With r²SCAN, we obtain for CaZn3O4 in Amm2 (+2% biaxial strain in the (010) plane) a V/N of 14 Å³/atom. Calculations on the indium aluminum arsenide InAl3As4 in P-43m (+2.25% [001] uniaxial strain) with PBE (remark: doubtful) yield an orientationally averaged electronic relative permittivity εr,∞ of 10.99 and a direction-averaged n(0) of 3.315. With PBE, we obtain for Zn2Cd2SeTe3 in C2 a hole effective mass (harmonic mean over directions) of 0.179 m_0. Calculations on CrFePtNi in Pmm2 (+1.5% biaxial strain in the (100) plane) with r²SCAN yield a V/N of 13 Å³/atom. With PBEsol, we obtain for the magnesium tin oxide MgSnO2 in Pmm2 (remark: doubtful: it includes the strain energy of another functional's geometry) an energy difference ΔE with respect to the Imma ordered configuration of 12.98 meV/atom. Calculations on WMo3N4 in P-6m2 (-1.5% biaxial strain in the (0001) plane) with PBE yield an electronic density of states near the Fermi level (within about 0.2 eV) of 0.352 states/eV per atom, an energy relative to the unstrained structure of 10.33 meV/atom and a mean in-plane normal stress in the tension-positive convention of -11.39 GPa. Calculations on GaBNAs in P-6m2 (+1% uniaxial strain along [11-20]) with PET-OMAD-S+D3(BJ) (machine-learned potential) yield a V/N of 15 Å³/atom. Calculations on RuCoNiSi6 in Imm2 with PBEsol yield an E_form of -0.5 eV per atom. With PBEsol, we obtain for F6GeKNa in F-43m an E_form of -2.7 eV per atom. Calculations on the tin arsenide Sn5As3 in R3m with PBEsol yield an electronic density of states near the Fermi level (within about 0.2 eV) of 0.568 states/eV per atom. Calculations on a sheet of GeSb2Te4 (+1% uniaxial strain along a shortest lattice vector) with PBE yield an average nearest-neighbor distance of 3.006 Å, a thickness d from the bottommost to the topmost atom of 10.84 Å, a d_min(Ge–first shell) of 3.008 Å, a maximum distance from Ge to its first-shell neighbors of 3.017 Å and an in-plane lateral strain of -0.267 %. With r²SCAN, we obtain for GeNbSiTi in Pmm2 (+2% equibiaxial strain in (001), other strain components zero) an average nearest-neighbor distance of 2.646 Å, a d_min(Nb–first shell) of 2.609 Å and a maximum distance from Nb to its first-shell neighbors of 3.210 Å. Calculations on the hafnium molybdenum nitride HfMoN in P3m1 with PET-OMAD-S (machine-learned potential) yield an E_form of -0.9 eV per atom. With WC, we obtain for zinc silicon nitride (ZnSiN2) in P3m1 (uniaxially strained by +1% along [0001], zero transverse strain) an energy relative to the unstrained structure of 1.114 meV/atom and a σ (uniaxial, tension positive) of 3.867 GPa. Calculations on FePdNi6 in P4/mmm with PBEsol yield an electronic density of states near the Fermi level (within about 0.2 eV) of 1.153 states/eV per atom, a spin polarization near the Fermi level of -66.11 % and a largest local magnetic moment (spin contribution) of 2.776 μB. Calculations on CaMgS2 in R-3m with MACE-MPA-0 (machine-learned potential) yield an elastic stiffness coefficient c44 of 44.30 GPa, a Voigt-Reuss-Hill Poisson ratio ν_VRH of 0.237, a polycrystalline longitudinal sound velocity of 6.841 km/s, a S-wave velocity of the polycrystalline material of 4.018 km/s and a Debye temperature (elastic) of 484.8 K.